DFT results

When Ca3S2Te (space group P-3m1) is calculated with PET-OMat-S (machine-learned potential), the cell volume per atom is 26.2 A^3/atom. We ran PBEsol on Sr6ZrO8 (space group Fm-3m) (+3% axial strain in the [111] direction) (remark: without LO-TO splitting) and found that its highest Γ-point phonon frequency is 559 1/cm. We ran PBEsol on ordered Cd0.4Hg0.4Zn0.2Te (space group R3m) and found that its cell volume per atom is 33.0 A^3/atom. We ran r2SCAN on BaPdInAl (space group R3m) and found that its enthalpy of formation is -0.57 eV atom⁻¹. When magnesium hexafluorostannate (MgSnF6) (space group Fm-3m) is calculated with TM, the electron effective mass m* is 0.61 m₀. When ordered CaAl0.5Ga0.5TaO5 (space group C2) is calculated with DD-PBE0, the calculated bandgap energy is 6.36 eV. We ran HSE06 on In2AlBSb4 (space group Amm2) and found that its enthalpy of formation is 0.07 eV atom⁻¹. When Mg2Cd2SSe3 (space group P3m1) (-1% biaxial strain in the (11-20) plane) is calculated with PBEsol, the E_strained − E_unstrained is 1.082 meV per atom and the average in-plane normal stress (+ tensile, − compressive) is -0.651 GPa.